DFT results

1. TlCuS [P4/nmm]: rVV10 single-crystal elastic constant C44 6.71 GPa, ν (Hill average) 0.383, longitudinal wave velocity of the polycrystalline aggregate 2.471 km/s, transverse wave speed c_T in a polycrystalline solid 1.077 km/s, elastic-constant Debye temperature T_D 130.0 K